Simulation summary

[DFT (PBEsol)] Mg2MnPd3(10-10) surface (space group P-3m1), d_slab = 3.8 Å (remark: not the ground state): spin polarization near the Fermi level = -6.25 %
[TM] HgSb2, (110) film, about 10 Å thick, with Bi for the outermost Sb: WF = 3.99 eV